First-principles data

Q: What does r²SCAN give for Ti2Cu3/Ge (110)?
A: The interfacial energy is -0.23 J m-2.

Q: What does r²SCAN+rVV10 give for Nb3S4 (10-10) grown on PbSe (100) (remark: this method failed a lab check: work of separation)?
A: The work of interfacial separation is 0.96 J m-2.